First-principles data

V_Si close to the interface of Si grown pseudomorphically on Si0.75Ge0.25(001), z = 7.6 Å into Si0.75Ge0.25 from interface 1, NN: 1 Ge + 3 Si, E_F = Si0.75Ge0.25 VBM, against Si by HISS (remark: one site in one model; a broken-symmetry spin state; not checked against measurements) → formation energy (charge 0) 4.37 eV
MoP(PF3)3 adsorbed on the Mo/N-terminated (001) surface of β-Mo2N by r2SCAN+rVV10//rev-vdW-DF2 (remark: the same calculation in rev-vdW-DF2 missed its lab check; some starts fell apart, so it may be short-lived) → formation energy (against Mo(s), HF(g), PH3(g) and H2(g)) -10.86 eV
vacant Si site near the boundary between Al2O3 and a Si(001) substrate, 4.6 Å into the Si from interface 2, the lower (001) face of Si against Al2O3, at a site bonded to 4 Si, Fermi level at the VBM of Si, against Si by r2SCAN (remark: one site in one model; a nearby site is lower; a lower state of another sort isn't counted; not checked against measurements) → formation energy (charge -1) 4.16 eV
O_i close to the Ge(001)–GeO2 boundary, interface 1, 1.2 Å into the Ge, coordinated by 2 Ge in charge state 0 and 2 Ge in charge state -2, Fermi level at the valence-band maximum of Ge, relative to the O2 molecule by HSE06 (remark: one site in one model; its rebonding leaves an atom further out short of a bond; its depth differs with its charge; not checked against measurements) → formation energy (charge -1) -0.52 eV
O vacancy near the interface of SiO2 on Si3N4 (model 2), 2.2 Å from interface 1 in a-SiO2, coordinated by 2 Si, E_F at the a-Si3N4 VBM, chemical potential referenced to O2 molecules by r2SCAN (remark: one site in one model; not checked against measurements) → formation energy (charge +2) 7.02 eV, formation energy (charge +1) 6.70 eV, formation energy (charge 0) 6.06 eV, formation energy (charge -1) 9.51 eV
interstitial H near the interface of amorphous Al2O3 on SnO(001), 0.0 Å into the SnO from interface 1, bonded to 1 O at charge +1, bonded to 1 Sn at charge -1, Fermi level at the VBM of SnO, against H2 molecules by r2SCAN+rVV10 (remark: one site in one model; includes a wider rearrangement of the stack; the H stays a proton, with its electrons on the stack's own atoms; not checked against measurements) → formation energy (charge 0) 1.00 eV
interstitial O in amorphous In-Ga-Zn oxide (In:Ga:Zn = 10:1:1), at a site where it rests at charge 0 as a peroxide ion, with O bonded to In at 2.23 Å, In at 2.25 Å, and O bonded to Zn at 1.97 Å, In at 2.26 Å, In at 2.41 Å, Fermi level at the conduction band minimum, against ½O2 by HSE06 (remark: a learned potential made the glass; not checked against measurements, and a related check on crystals missed; one site in one model) → formation energy (charge -2) 0.11 eV
CHCHCHCHCH/Pt(111) by optB88-vdW//rev-vdW-DF2 (remark: the same calculation in rev-vdW-DF2 missed its lab check) → formation energy (against CH4(g) and H2(g)) 4.47 eV
near-interface V_As in a pseudomorphic Al0.25Ga0.75As/GaAs(001) heterostructure, 0.7 Å into the GaAs from interface 1, at a site bonded to 4 Ga, Fermi level at the VBM of GaAs, against grey As by r2SCAN (remark: one site in one model; not checked against measurements) → formation energy (charge +3) 3.85 eV, formation energy (charge +2) 3.67 eV, formation energy (charge +1) 3.27 eV, formation energy (charge 0) 3.75 eV, formation energy (charge -1) 4.16 eV
amorphous InGaZnO4 with one O atom replaced by F, O site originally coordinated by two Ga (1.89, 1.89 Å) and one In (2.20 Å), Fermi level at the CBM, referenced to ½F2 and ½O2 by HSE06 (relaxed in HSE06) (remark: a learned potential made the glass; not checked against measurements; one site in one model; includes a lasting rearrangement of the glass) → formation energy (charge +1) -0.99 eV
interstitial O near the interface of HfO2/SiO2 on Si(001), 0.9 Å into the amorphous HfO2 from interface 2, the first interface of SiO2 with HfO2, bonded to 1 Hf + 1 O + 1 Si at charge 0, bonded to 1 Hf + 2 Si at charge -2, Fermi level at the VBM of Si, against O2 molecules by HISS (remark: one site in one model; includes a wider rearrangement of the stack; the defect moves or rebonds away from this site; not converged with the cell's size; its depth differs with its charge; not checked against measurements) → formation energy (charge -2) -0.74 eV
Ni(iPr-amd) adsorbed on Ni/Si-terminated NiSi(010) (axes b < a < c), iPr-amd: N,N'-diisopropylacetamidinate by rev-vdW-DF2 (remark: this method missed its lab check) → formation energy (against Ni(s), CH4(g), NH3(g) and H2(g)) 4.08 eV